r2SCAN predicts that cubic cadmium oxide CdO in F$\bar{4}$3m, cubic has a lattice constant a of 5.094 Å, a density of 6.452 g/cc, a mean nearest-neighbour (NN) spacing of 2.206 Å and a d$_{min}$(Cd–any atom) of 2.206 Å. Experimentally, CdO (rock-salt, Fm-3m) has a density of 8.15 g/cm³.
HSE06 predicts that hexagonal sodium gallium silicide NaGaSi in P6$_3$/mmc, hexagonal has a lattice constant a of 4.112 Å, a length of lattice vector c of 9.389 Å, a density of 2.918 g/cc and a mean nearest-neighbour (NN) spacing of 2.695 Å.